Calculated properties

[HSE06 on r2SCAN+rVV10 geometries] CaTiO₃-based perovskite alloy with 3 La on the Ca sublattice and 3 Al on the Ti sublattice per 8 formula units, one SQS supercell, lattice and ions fully relaxed (remark: not checked against measurements; the perovskite cell's tilts and polarity may come from its cation order): excess energy over a mechanical mixture of 0.625 perovskite CaTiO₃ and 0.375 perovskite LaAlO₃ = 51.4 meV per formula unit